Compound, Space group, Case, Theory, Remark, Result
rupture of the Si–N linkage upon HF2⁻ attack on Si(OH)3–NH2 (a molecular model of silicon nitride) in aqueous media, -, "no extra explicit waters, [etchant] = 1 mol/L, by an associative mechanism", PBE0-D3(BJ)/SMD//B3LYP-D4, "this method missed its lab check; with so few waters the separated reactants lie too high, so the etchant seems too reactive", "ΔG_RC relative to isolated reactants (T = 25 °C) -3.9 kJ mol⁻¹; Gibbs free energy change at 25 °C from the separated reactants to transition state 1 (Si-F bond-forming step) 42.6 kJ mol⁻¹; free energy of intermediate 1 (adduct) at 25 °C with respect to the separated reactants 17.9 kJ mol⁻¹; Gibbs free energy of the second transition state (H transfer) relative to the separated reactants at 25 °C 56.2 kJ mol⁻¹; G_rel of intermediate 2 (adduct, 25 °C, reference: reactants at infinite separation) -11.4 kJ mol⁻¹; free energy of the third transition state (Si-N bond breaking) with respect to the isolated reactants at 25 °C -0.2 kJ mol⁻¹"
"GaN(0001) with 75% of a monolayer of Cl, counted per top Ga atom", -, "one impact of a neutral 25 eV Ar atom, normal incidence, aimed 0.1 Å from the highest Ga atom, on a line passing 1.78 Å from Cl 1.8 Å above the top and 1.85 Å from Cl 1.8 Å above the top, slab at 0 K, depth measured below the host's highest atom, negative above it", r²SCAN molecular dynamics, "one trajectory, not a mean", projectile nearest-neighbour distance after 41.8 fs 1.65 Å; projectile nearest-neighbour distance after 46.4 fs 1.79 Å; projectile nearest-neighbour distance after 138.4 fs 3.00 Å; projectile nearest-neighbour distance after 220.3 fs 3.27 Å; projectile nearest-neighbour distance after 270.8 fs 3.17 Å; projectile nearest-neighbour distance after 338.2 fs 4.04 Å
non-crystalline SiO2 with 1 mol of OH per 6 mol of Si (simulation cell Si36O75H6), -, "reaction Si-O + H2S → Si-SH + H-O of one molecule with one Si-O bond, single typical site: bond length 1.61 Å, Si under attack with 4 O neighbors, departing O with 2 Si neighbors and a bond angle of 150°", r²SCAN+rVV10, "barely checked against measurements; the glass is a bond-switching model; probably about 0.2 eV too low, to judge by coupled cluster on molecules", E_TS (vs. free gas + empty glass) 2.18 eV; E_a (from the molecule's lowest state next to the bond) 2.64 eV
one additional O atom incorporated in an amorphous Ti42C17N41 matrix, -, "averaged over structural models, excluding tunneling", PBEsol + harmonic transition-state theory on rescaled r²SCAN geometries and vibrations, "not checked against measurements; a most stable site has a host atom moved to another place, and a lower one may have been missed; an unconverged hop may be higher; a cell of the glass isn't fully settled; the settled glass's own saddles weren't calculated, which makes the barrier unsure; for H in metallic glasses such barriers are mostly above the measured ones; a learned potential made the glass; may be off by several orders of magnitude", log10 of the diffusion coefficient in m²/s at 25 °C -62.2; log10 of the diffusion coefficient in m²/s at 100 °C -51.1; log10 of the diffusion coefficient in m²/s at 400 °C -31.3
WSi2, I4/mmm, V_W-V_Si divacancy, RPBE, the same calculation in r2SCAN missed its lab check on diffusion in compounds; a lower path may exist; uses lower magnetic states in which it wasn't relaxed, migration barrier in the basal plane 3.86 eV; basal-plane migration barrier relative to the lowest metastable state on the path 3.69 eV; migration energy E_m (∥ c) 5.25 eV
parallel-plate capacitor of wurtzite-type Al0.67Sc0.33N(0001) with both W(110) plates grounded, -, "8 cation planes thick, ordered alloy with zigzag chains of the rarer cation, bcc W strained to fit the film, abrupt single-domain model, with 1/3 N added for each outermost cation at its top interface, polarized toward the top interface", HSE06 band edges on the r²SCAN+rVV10 line-up, this method missed its lab check, electron barrier height for polarization directed away from the interface 1.30 eV; Φ_n (P pointing toward the interface) 1.95 eV; hole barrier Φ_h at the interface with negative bound polarization charge 2.96 eV; E_F − E_V at the interface that the polarisation points towards 2.31 eV
wurtzite AlN, P63mc, "B on Al's site next to Ca on Al's site, charge +1, spin 1, about C1 symmetry, nucleus: Al with 4 N at 1.84 to 1.92 Å, 1.88 Å from the atom with the most spin", PBEsol on HSE06 geometries, -, ²⁷Al quadrupolar coupling constant -7.48 MHz; N↑ − N↓ in the atom's Voronoi cell 0.004 electrons
"amorphous multicomponent oxide with In, Ga and Zn cations in a mole ratio of 3:1:1", -, "O atom (bonded to 2 In and 2 Ga; to 2 In and 1 Ga without the defect; 3.65 Å from the defect) at an O vacancy (charge +2; the missing O was bonded to 2 In and 1 Ga; nearest metals Ga at 1.7 Å, In at 2.1 Å, In at 2.3 Å, In at 3.2 Å and Ga at 3.3 Å)", HSE06 on r²SCAN geometries, such values missed their lab check; a learned potential made the glass, C_Q(¹⁷O) 4.50 MHz
"V_O near the a-HfO2/a-SiO2 interface, model 2", -, "1.2 Å into the amorphous SiO2 from interface 1, total charge 0, reaction: Si-Si + HF → Si-F + H-Si", r2SCAN, one path at one site in one model; an end point may not be fully relaxed; may include a change elsewhere in the stack; not checked against measurements, "transition-state energy, E_TS, with the bare neutral site and HF in the gas phase as the energy zero 1.18 eV"
gaseous CoF2(NH2), -, name: amidodifluorocobalt, binary-encounter-Bethe (BEB) theory on G0W0 levels//ωB97X-D3(BJ), not checked against measurements, Maxwellian-averaged ionization rate coefficient at an electron temperature of 2 eV 6.7e-17 m³/s; Maxwellian-averaged ionization rate coefficient at an electron temperature of 3 eV 7.6e-16 m³/s; Maxwellian-averaged ionization rate coefficient at an electron temperature of 5 eV 6.5e-15 m³/s; Maxwellian-averaged ionization rate coefficient at an electron temperature of 10 eV 4.2e-14 m³/s
GaSb, -, "N(Sb) center, uncharged", PBEsol, the host's gap nearly or wholly closes in this functional; sensitive to a small gap between the defect's levels, on-site IFC of N (isotropic) 9.4 eV/Å²
clean (-111) surface of ZrO2 in the monoclinic phase, -, "band of the antisymmetric C-H stretch of CH3 bonded to Si (6 modes per cell) at the reacting site after the step SiMe3(NMe2) → SiMe3* + NMe2*, computational cell 1.3 nm² in area", PBEsol, not checked against measurements; the product may have lower forms, IR band intensity per simulation cell (electric field along the surface normal) 12 km/mol